As measured, Al2FeO4 (Fd-3m) has a density of 4.28 g/cm³ (spinel, 298 K, X-ray). When Al2FeO4 spinel is calculated with r²SCAN, the density is 4.29 g/cm³, the energy above competing phases is 49 meV/atom and the cohesive energy is 6.04 eV/atom.
We ran r²SCAN on NZnZr2 (space group Cmcm) and found that its density is 6.97 g/cm³, its energy above competing phases is 27 meV/atom, its cohesive energy is 5.56 eV/atom and its states at Fermi level is 0.48 per eV per atom.
Experiment gives CeSi (Pnma) a density of 5.67 g/cm³ (X-ray density). We ran r²SCAN on CeSi (space group Pnma) and found that its density is 5.71 g/cm³, its energy above competing phases is 11 meV/atom, its cohesive energy is 5.06 eV/atom and its states at Fermi level is 1.15 per eV per atom.
When Ga3Mn5 (space group P4/mmm) is calculated with r²SCAN, the density is 7.15 g/cm³, the energy above competing phases is 12 meV/atom, the cohesive energy is 3.27 eV/atom and the states at Fermi level is 0.55 per eV per atom.
When O4PbSn (space group I-4) is calculated with r²SCAN, the density is 5.10 g/cm³, the energy above competing phases is 433 meV/atom and the cohesive energy is 3.89 eV/atom.
We ran r²SCAN+U+rVV10 on CoI5Rb3 (space group Pnma) and found that its density is 4.16 g/cm³ and its energy above competing phases is -3 meV/atom.
When AsHO3 (space group P-1) is calculated with r²SCAN+rVV10, the density is 3.85 g/cm³, the energy above competing phases is 32 meV/atom and the cohesive energy is 3.98 eV/atom.
When Ni5YZn7 (space group Imm2) is calculated with r²SCAN, the density is 7.99 g/cm³, the energy above competing phases is 24 meV/atom, the cohesive energy is 3.20 eV/atom and the states at Fermi level is 0.45 per eV per atom.